Calculated properties

crystal  symmetry  method  result
tetragonal Pd2NbGa  P4/mmm  r2SCAN  interband ε2 (3 eV) 14; interband ε2 (5 eV) 10
HoAuSn  P63mc  r2SCAN  nearest neighbours (Au–Sn) 2.80 Å; nearest neighbours (Ho–Au) 2.96 Å
Th2Co17  R-3m  r2SCAN  plasma frequency 2.96 eV; rms Fermi velocity 2.04 ×10⁵ m/s; resistivity times mean free path 17.7 ×10⁻¹⁶ Ω m²; lowest plasma frequency 2.96 eV; highest plasma frequency 2.98 eV; resistivity times mean free path along best axis 16.9 ×10⁻¹⁶ Ω m²
hexagonal Mg3Au2In3  P-62m  r2SCAN  states at the Fermi level per eV per atom of its element (Au 5d) 0.050; states at the Fermi level per eV per atom of its element (In 5s) 0.10; states at the Fermi level per eV per atom of its element (In 5p) 0.45
monoclinic PbSnAt4  P2/m  r²SCAN+rVV10 shifted to the HSE06 gap  refractive index at 589 nm (at 6° from a) 3.32; refractive index at 589 nm (along b) 3.37; refractive index at 589 nm (nearly perpendicular to the ab plane) 3.38
Ag2CmO4  C2/c  r2SCAN  site moments (Cm) 6.46 μB
tetragonal Ti2NiPdCu2Al2  P-4m2  r2SCAN  plasma frequency 3.16 eV; rms Fermi velocity 3.46 ×10⁵ m/s; resistivity times mean free path 17.8 ×10⁻¹⁶ Ω m²; lowest plasma frequency 3.13 eV; highest plasma frequency 3.18 eV; resistivity times mean free path along best axis 17.5 ×10⁻¹⁶ Ω m²
Zr4PtAl  I422  r2SCAN  volume 20 Å³/atom
orthorhombic BaSi6ON8  Imm2  r²SCAN with spin–orbit coupling  valence spin splitting 0.00 meV; conduction spin splitting 0.00 meV
triclinic Ag4Au5Ga  P-1  r2SCAN  calculated band gap 0.0 eV
ThAuSi  P-6m2  r2SCAN  permittivity at 633 nm (ε1) 10; permittivity at 633 nm (ε2) 14
Ba5Bi2O2  P4/mmm  r²SCAN+rVV10  mean Bader charge (Ba) 1.33 e; mean Bader charge (Bi) -1.84 e; mean Bader charge (O) -1.48 e
monoclinic Tl2Ag2PdO6  C2/m  r2SCAN  electron mass (at 16° from [101]) 0.41 m_e; electron mass (along b) 0.48 m_e; electron mass (at 19° from [10−1]) 0.74 m_e
monoclinic Zr2CO  C2/c  r2SCAN  electrons per atom (filled shells, Zr 4d) 2.7; band centre from the Fermi level (filled shells, Zr 4d) -3.96 eV; electrons per atom (filled shells, C 2p) 3.3; band centre from the Fermi level (filled shells, C 2p) -3.89 eV; electrons per atom (filled shells, O 2p) 4.9; band centre from the Fermi level (filled shells, O 2p) -6.88 eV
Y3Sc3CuTe2  P-62m  r2SCAN  field gradient Vzz (Cu) 2.89 ×10²¹ V/m²; field gradient's asymmetry (Cu) 0.00; quadrupole coupling size (Cu) 15.4 MHz; highest NQR line (Cu) 7.68 MHz; field gradient Vzz (Te) -9.11 ×10²¹ V/m²; field gradient's asymmetry (Te) 0.00
triclinic C20H15I2NO  P-1  r²SCAN+rVV10  electrons per atom (filled shells, N 2p) 3.3; band centre from the valence band top (filled shells, N 2p) -4.96 eV; electrons per atom (filled shells, I 5p) 4.9; band centre from the valence band top (filled shells, I 5p) -1.43 eV